Simulation summary

According to HSE06 on r2SCAN geometries, an O atom (bonded to 2 In and 2 Ga; 2.98 Å from the defect) at an O vacancy holding two H (charge 0; as two H on metals; the missing O was bonded to 2 Ga and 1 Zn; nearest metals Ga at 1.9 Å, Zn at 2.1 Å, Ga at 2.2 Å, In at 3.4 Å and Ga at 3.7 Å) in low-density amorphous InGaZnO4 (5.24 g/cm³) (remark: such values missed their lab check; a learned potential made the glass) has a ¹⁷O quadrupole coupling C_Q (eQV_zz/h) of -3.39 MHz.